{"formula": "P_Ge or P_Si at the Ge/Si₀.₂₅Ge₀.₇₅(001) heterointerface", "case": "1.59·10¹⁴ at./cm²", "xc": "HSE06", "remark": "the alloy is an ordered stand-in", "energy at the Ge site in bulk Si₀.₂₅Ge₀.₇₅ relative to the main interface site [eV]": 0.01, "relative energy (substituting for Ge in atomic layer 3 of Si₀.₂₅Ge₀.₇₅, vs. main interface site) [eV]": 0.00, "ΔE (substituting for Ge in Si₀.₂₅Ge₀.₇₅ atomic layer 2, relative to the main interface site) [eV]": 0.01, "site energy w.r.t. the main interface site (substitutional, bulk-like Ge) [eV]": 0.08}
{"formula": "H as an interstitial at the interface of NiSi(010) on Si(001)", "case": "0.84×10¹⁴ per cm²", "xc": "r2SCAN", "remark": "another sort of site lies lower; an idealized interface; this method failed its lab check", "interface segregation energy E_seg with respect to bulk Si [eV]": -1.27, "interfacial segregation energy relative to bulk NiSi [eV]": -0.65, "change in electron barrier height upon doping [eV]": -0.06}
{"formula": "β-Ga₂O₃(001) covered by Al", "xc": "r²SCAN with HSE06 band edges", "remark": "this method failed its lab check", "n-type SBH [eV]": -0.05, "p-type SBH [eV]": 4.23}
{"formula": "Co(111) [Fm-3m] on top of Rb₂Se(111) [Fm-3m]", "xc": "r²SCAN+rVV10 with HSE06 band edges", "remark": "this method failed a lab check: a barrier's change between two metals on one substrate", "n-type SBH [eV]": 2.17, "p-type SBH [eV]": 0.46}
{"formula": "LaSb(100) [Fm-3m] grown on NbFeSb(110) [F-43m]", "xc": "r²SCAN+rVV10", "remark": "this method failed a lab check: work of separation", "interfacial work of separation [J m⁻²]": 1.67}
{"formula": "YOF(0001) [R-3m]/TiO₂(101) [I4₁/amd] heterostructure", "xc": "r²SCAN+rVV10 with HSE06 band edges", "valence band lineup (YOF measured from TiO₂) [eV]": 0.13, "conduction band lineup (YOF measured from TiO₂) [eV]": 3.20}
{"formula": "Al-terminated 211 MAX-structured Ti₂AlC(0001)/Cd(0001) interface", "xc": "r²SCAN+rVV10", "interfacial work of separation [J m⁻²]": 1.39, "work of adhesion W_ad (at most 2γ_metal) [J m⁻²]": 0.92, "contact angle (CA) [degrees]": 0, "interlayer distance at the interface [Å]": 2.48}
{"formula": "GaAs(110) covered by WC", "xc": "r2SCAN", "interface energy [J m⁻²]": 2.65}
{"formula": "interface of CdSe with Ga₀.₁₈₇₅Al₀.₈₁₂₅Sb on a (110) GaSb substrate", "xc": "HSE06+SOC", "remark": "this method failed a lab check: barrier for electrons", "conduction band lineup (Ga0.1875Al0.8125Sb measured from CdSe) [eV]": 1.259}
{"formula": "Ta₃AlC₂(0001) [P6₃/mmc] grown on Na₂Se(111) [Fm-3m]", "xc": "r²SCAN+rVV10", "shortest film–substrate distance [Å]": 2.70, "interface dipole (ID) [eV]": 3.46}
{"formula": "BaTiO₃(010) [Amm2]/GaAs(110) [F-43m] heterostructure", "xc": "r²SCAN+rVV10 with HSE06 band edges", "valence band lineup (BaTiO₃ measured from GaAs) [eV]": -3.47, "conduction band lineup (BaTiO₃ measured from GaAs) [eV]": -1.26}
{"formula": "Ti₂AlC(0001) [P6₃/mmc] on top of SrS₂(100) [I4/mcm]", "xc": "r²SCAN+rVV10 with HSE06 band edges", "remark": "this method failed a lab check: a barrier's change between two metals on one substrate", "n-type SBH [eV]": 1.43, "p-type SBH [eV]": 0.95}
{"formula": "SrSb₂O₆(10-12) [P-31m]/Si(100) [Fd-3m] heterostructure", "xc": "r²SCAN+rVV10 with HSE06 band edges", "valence band lineup (SrSb₂O₆ measured from Si) [eV]": -3.93, "conduction band lineup (SrSb₂O₆ measured from Si) [eV]": -0.19}
{"formula": "AuSn(0001) [P6₃/mmc] on top of BN(0001) [P6₃/mmc]", "xc": "r²SCAN+rVV10 with HSE06 band edges", "remark": "this method failed a lab check: a barrier's change between two metals on one substrate", "n-type SBH [eV]": 2.86, "p-type SBH [eV]": 2.66}
{"formula": "Cmc21 MoP2(021) on C2/c ZnSiO3(110)", "xc": "r²SCAN+rVV10 with HSE06 band edges", "remark": "this method failed a lab check: a barrier's change between two metals on one substrate", "n-type SBH [eV]": 2.58, "p-type SBH [eV]": 2.97}
{"formula": "XeIF₇(001) [I4/m]/ZrO₂(001) [P4₂/nmc] heterostructure", "xc": "r²SCAN+rVV10 with HSE06 band edges", "valence band lineup (XeIF₇ measured from ZrO₂) [eV]": -2.24, "conduction band lineup (XeIF₇ measured from ZrO₂) [eV]": -3.24}